DFT results

Fd-3m C(100) on Pmc21 ScAlN2(010) [wurtzite (10-10)] was studied in r2SCAN+rVV10 with HSE06 band edges, where its valence offset (film less substrate) equals 1.42 eV and its conduction offset (film less substrate) equals 2.51 eV.
a ZnSb(010)/BaSnO3(100) junction was studied in r2SCAN+rVV10 with HSE06 band edges, where its valence offset (film less substrate) equals 3.16 eV and its conduction offset (film less substrate) equals 1.24 eV.